r2SCAN meta-GGA run on Rb2MnMoN4 (C2) finished: field gradient Vzz (Mo) = -1.51 ×10²¹ V/m², field gradient's asymmetry (Mo) = 0.87, quadrupole coupling size (Mo) = 0.801 MHz, highest NQR line (Mo) = 0.217 MHz
r2SCAN meta-GGA run on Ti4MoGa3 (I4/mmm) finished: field gradient Vzz (Ti) = -3.36 ×10²¹ V/m², field gradient's asymmetry (Ti) = 0.56, quadrupole coupling size (Ti) = 20.1 MHz, highest NQR line (Ti) = 4.16 MHz, field gradient Vzz (Mo) = 1.22 ×10²¹ V/m², field gradient's asymmetry (Mo) = 0.00